## Cd2GeAs4 [Pnma], chlorine at an interstitial site
the study of a defect (r2SCAN, against HSE06's band edges) results
E_form (mid-gap Fermi level, growth conditions favoring the defect): 2.00 eV
interstitial E_f at EF = Eg/2 (elemental chemical potential): 0.13 eV

## ordered Sr0.75Ca0.25O [Pm-3m], sulfur at an interstitial site
the study of a defect (r2SCAN, against HSE06's band edges) results
E_form (mid-gap Fermi level, growth conditions favoring the defect): 4.07 eV
interstitial E_f at EF = Eg/2 (elemental chemical potential): 2.69 eV